DFT results

When tetragonal Mg2AgInSe4 in I-42m is calculated with DFT (PBEsol), the m_e* is 0.12 m0.